Computed values

Sc2AsPS8 (P1, triclinic) by rev-vdW-DF2 -> formation energy -0.96 eV per atom
CdO (I4/m) by DFT (LDA) (remark: doubtful: it includes the strain energy of another functional's geometry) -> formation energy -1.07 eV per atom [expt.: CdO (fcc, Fm-3m): formation enthalpy -258.2 kJ/mol (298 K)]
Ga2ZnPdSr (I-4m2, tetragonal) by DFT (r2SCAN) -> formation energy -0.56 eV per atom
K2NH5 (Cm, monoclinic) by DFT (r2SCAN) -> formation energy -0.29 eV per atom